DFT results

According to r2SCAN+rVV10, (001)-oriented polar orthorhombic Hf0.5Zr0.5O2 (space group Pca2_1) between short-circuited (110)-oriented tungsten electrodes (8 cation planes thick, ordered alloy, bcc W strained to fit the film, abrupt single-domain model, polarization counted from cubic fluorite, with Ru in place of the metal of the electrode's first plane at its top interface) (remark: not checked against measurements; an electrode reconstructed; such voltages were far off in lab checks, mostly with the wrong sign) has a built-in voltage V_bi (top minus bottom electron barrier, D = 0) of 0.35 V.

According to TASK on r2SCAN+rVV10 geometries, a polar o-phase (Pca21) Hf0.5Zr0.5O2 (111) layer between two grounded Pt (111) contacts (6 cation planes thick, ordered alloy, fcc Pt strained to fit the film, abrupt single-domain model, polarization counted from cubic fluorite, with 1/2 O added for each outermost cation at its top interface) (remark: not checked against measurements; an electrode reconstructed; such voltages were far off in lab checks, mostly with the wrong sign) has a built-in voltage V_bi (top minus bottom electron barrier, D = 0) of 0.93 V.

According to RPBE on r2SCAN+rVV10 geometries, a shorted capacitor of polar (Pca21) Hf0.5Zr0.5O2 (111) between Ir(111) electrodes (6 cation planes thick, ordered alloy, fcc Ir strained to fit the film, abrupt single-domain model, polarization counted from cubic fluorite, with 1/2 N added for each outermost cation at its top interface) (remark: not checked against measurements; such voltages were far off in lab checks, mostly with the wrong sign) has a built-in voltage V_bi (top minus bottom electron barrier, D = 0) of 0.33 V.

According to r2SCAN+rVV10, a shorted metal-ferroelectric-metal structure of Pca2_1 Hf0.5Zr0.5O2(001) with O-terminated RuO2(100) as top and bottom electrodes (8 cation planes thick, ordered alloy, rutile RuO2 strained to fit the film, abrupt single-domain model, polarization counted from cubic fluorite, with 1/2 O added for each outermost cation at its top interface) (remark: not checked against measurements; sensitive to spin; such voltages were far off in lab checks, mostly with the wrong sign) has a built-in voltage V_bi (top minus bottom electron barrier, D = 0) of 1.46 V.